First-principles data

We ran B2GP-PLYP-D3(BJ)//ωB97X-D3(BJ) on the gas-phase reaction e + HfF(OH)2 → OH⁺ + HfF(OH) + 2e (remark: not checked against measurements) and found that its thermodynamic energy threshold E_thr at 0 K is 18.42 eV.
When a Ga atom (bonded to 4 O; 3.96 Å from the defect) at an O vacancy holding one H (charge -1; as H on metal; the missing O was bonded to 4 Ga; nearest metals Ga at 1.2 Å, Ga at 1.5 Å, Ga at 3.2 Å, Ga at 3.4 Å and Ga at 3.4 Å) in amorphous Ga2O3 is calculated with HSE06 on r2SCAN geometries (remark: such values missed their lab check; a learned potential made the glass; metals trap two of the electrons, and in HSE06 such forms are almost never as stable as charge +1), the ⁷¹Ga NMR quadrupolar coupling parameter C_Q is 13.9 MHz.
We ran r²SCAN on an O atom (bonded to 1 Ga and 2 Zn; 3.81 Å from the defect) at an O vacancy (charge 0; the missing O was bonded to 1 In, 1 Ga and 2 Zn; nearest metals Ga at 1.7 Å, Zn at 1.7 Å, Zn at 1.9 Å, In at 2.8 Å and Ga at 3.5 Å) in amorphous indium gallium zinc oxide with an atomic ratio of In:Ga:Zn = 1:3:6 (remark: not checked against measurements; a learned potential made the glass; with the core hole its sign may differ) and found that its initial-state ΔBE(O 1s) vs. the O mean in the defect-free film is 0.33 eV and its initial-state ΔBE(O 1s) vs. the same atom without the defect is -0.01 eV.
When the gas-phase reaction AsF3 → AsF2 + F is calculated with a collision-limit estimate on r2SCAN-D4//PBE0-D3(BJ) (remark: not checked against measurements), the maximum possible log10 k∞ at 200 °C, k∞ in s⁻¹ is -35.8, the maximum possible log10 k∞ at 300 °C, k∞ in s⁻¹ is -26.5 and the maximum possible log10 k∞ at 400 °C, k∞ in s⁻¹ is -20.0.
When a Zn atom (neighbours O at 1.90, 1.94, 2.04 and 2.16 Å; nearest metal Zn at 3.15 Å; 5.84 Å from the defect) at an O vacancy holding one H (charge 0; as H on metal; the missing O was bonded to 5 Zn; nearest metals Zn at 2.0 Å, Zn at 2.2 Å, Zn at 2.2 Å, Zn at 2.4 Å and Zn at 2.4 Å) in a-GaZnO (Ga:Zn = 1:5) is calculated with HSE06 on r2SCAN geometries (remark: a learned potential made the glass; it may ionize in a larger cell; this form is never the stable one in HSE06), the s-like net spin within the atom's PAW radius is 0.005 electrons, the p-electron spin moment of the atom within its PAW sphere is 0.002 electrons and the on-site d spin population (PAW sphere) is 0.001 electrons.
We ran rev-vdW-DF2 on an ordered monolayer of the carboxylic acid C12H22O2 (R-COOH → RCOO* + H*, R = undec-10-enyl, H* on a surface anion) on bare Cu2O(111) (3.23 molecules per nm², 1 per cell) (remark: this kind of calculation missed its lab check; a non-stoichiometric surface may be more stable; protons moved, so the layer isn't quite the equation's product; includes a rearrangement of the surface) and found that its film thickness from the topmost atom of the uncoated substrate to the topmost atom of the monolayer, ignoring hydrogen is 10.9 angstrom.
We ran HISS on a-InGaZnO (In:Ga:Zn = 2:1:3) with one O atom replaced by N (O site originally coordinated by Ga (1.87 Å) and three Zn (1.97, 2.02 and 2.20 Å)) (remark: a learned potential made the glass; not checked against measurements, and a related check on crystals missed; a single hole may be bound too weakly; one site in one model) and found that its donor ionization energy (+1/0) is 1.22 eV, its (0/−1) charge transition level below the CBM is 1.15 eV, its (+1/0) charge transition level above the VBM is 1.92 eV and its acceptor ionization energy (0/−1) is 1.99 eV.
We ran r2SCAN+rVV10 on adsorbed InCl3 on TMS-capped α-cristobalite SiO2(101), 2.4 O-TMS/nm² and 2.4 OH/nm² (coverage 0.61 × 10¹⁴ cm⁻², molecular state) (remark: distant slab atoms move, so it may depend on the cell's size; one of several forms of this termination) and found that its d_min(In_ads-O_surf) is 2.23 angstrom, its length of the shortest O-H···Cl H-bond, measured from the surface H atom to the acceptor is 2.49 angstrom and its largest change in In–Cl bond distance upon adsorption is 0.040 angstrom.
When CCHO* on Ru(10-11) is calculated with rev-vdW-DF2, the net QTAIM charge on the adsorbate is -1.05 e, the ΔΦ upon adsorption (1 adsorbate per 0.93 nm²) is -0.13 eV and the highest unscaled harmonic adsorbate frequency ω_max is 3019 cm⁻¹.
We ran CCSD(T)//ωB97X-D3(BJ) on the SeOBr⁺ + O + 2e⁻ channel in electron ionization of gaseous SeO2Br (remark: not checked against measurements) and found that its thermodynamic energy threshold E_thr at 0 K is 11.74 eV.
When the reaction WOI3* → WOI2* + I* on Si-terminated tetragonal WSi2(112) is calculated with optB88-vdW//rev-vdW-DF2 (remark: this method puts whole depositions too far uphill; the surface itself rearranges), the reaction energy relative to isolated adsorbed species, without coadsorbate interactions is -0.68 eV.
We ran one-shot HSE06 on r2SCAN+rVV10 orbitals and geometries on a free-standing (100) slab of monoclinic (P21/c) ZrO2 with 6 cation layers (H2O uptake: 1 per 28 Å² per face) (remark: not checked against measurements; sensitive to the arrangement of H; the k-mesh can miss a band edge) and found that its Eea relative to the bulk conduction-band edge (mean of both sides) is 2.33 eV.
We ran r2SCAN+SOC on MoRhP [Pnma, No. 62] (at the r2SCAN equilibrium geometry, lattice constants ordered b < a < c) and found that its ballistic conductance per unit area across the (001) plane is 0.189 ×10¹⁵ S/m², its ballistic conductance per unit area across the (100) plane is 0.232 ×10¹⁵ S/m², its ballistic conductance per unit area across the (010) plane is 0.364 ×10¹⁵ S/m², its ballistic conductance per unit area across the (110) plane is 0.326 ×10¹⁵ S/m², its ballistic conductance per unit area across the (101) plane is 0.223 ×10¹⁵ S/m² and its ballistic conductance per unit area across the (011) plane is 0.332 ×10¹⁵ S/m².
When monoclinic (P21/c) Hf0.5Zr0.5O2 with Gd on 18.8% of the cation sites and compensating vacancies on 4.69% of the O sites (stress-free, one quasi-random Hf13Zr13Gd6O61 cell) is calculated with GGA-PBEsol (remark: not checked against measurements), the shortest lattice parameter of the pseudocubic cell is 5.196 angstrom, the bpc (apc ≤ bpc ≤ cpc) is 5.223 angstrom and the maximum pseudocubic lattice parameter is 5.333 angstrom.
When SiH2OC(CH3)(CHC(CH3)(O))* → SiHOC(CH3)(CHC(CH3)(O))* + H* on Co(0001) is calculated with rev-vdW-DF2 (remark: not checked against measurements), the reaction energy relative to isolated adsorbed species, without coadsorbate interactions is -0.16 eV.
When gaseous CH3NCNCH3 (at 10 Pa with 100 Pa N2 as the bath gas) is calculated with unimolecular rate theory on ωB97M-V//PBE0-D3(BJ) (remark: this method missed its lab check on main-group rates; faster routes may be missing), the upper bound on the total one-step unimolecular decomposition rate constant, as log10(k/s⁻¹), at 100 °C is -22.6, the upper bound on the total one-step unimolecular decomposition rate constant, as log10(k/s⁻¹), at 200 °C is -13.9, the upper bound on the total one-step unimolecular decomposition rate constant, as log10(k/s⁻¹), at 300 °C is -8.3, the upper bound on the total one-step unimolecular decomposition rate constant, as log10(k/s⁻¹), at 400 °C is -4.4 and the temperature where the upper bound to the summed rate of one-step unimolecular decomposition pathways equals 0.01 s⁻¹ is 485 °C.